According to r2SCAN, YPd9Zn2 (P4/mmm) has an yttrium 4d density of states at the Fermi energy per eV per yttrium atom of 0.56, a palladium 4d density of states at the Fermi energy per eV per palladium atom of 0.94 and a zinc 3d density of states at the Fermi energy per eV per zinc atom of 0.018.

According to r2SCAN, the Ag-Au-Zn-Ga compound AgAuZnGa (F-43m, cubic) has a density of states at the Fermi level with spin-orbit coupling of 0.19 per eV per atom.

At the r2SCAN+U level, LiTlCuF6 (C2/c) shows a NN Cu–F separation of 1.89 Å, a NN Li–F separation of 1.96 Å and a NN Tl–F separation of 2.15 Å.

At the r2SCAN level, the Ho-Ga compound HoGa3 (P63/mmc, hexagonal) shows a ρλ along the worst axis of 24.2 ×10⁻¹⁶ Ω m².